Crystal; Symmetry; Case; Functional; Remark; a_iso(²⁷Al) [MHz]; Axial part b of the aluminum-27 hyperfine interaction (A∥ = A_iso + 2b) [MHz]
wurtzite AlN; No. 186; chromium-for-aluminum substitution (Cr(Al)), charge -2, spin 5/2, about C3v symmetry, nucleus: Al with 4 N at 1.82 to 1.92 Å, 3.0 Å from the atom with the most spin, mean of 3 alike; DD-PBE0 on HSE06 geometries; the isotropic part lacks core polarization; 1.76; 0.54